DFT results

Calculations on the Ti-P pair (Ti on Cu's site and P on Cu's site) in Cu (Fm-3m) (108-site supercell, 2.52 Å apart, on lattice sites 2.53 Å apart, sharing 4 host neighbours) with DFT-r2SCAN (remark: this method missed its lab check on indium's pairs in Cu and Ag) yield a binding energy (positive if they attract) of 0.303 eV.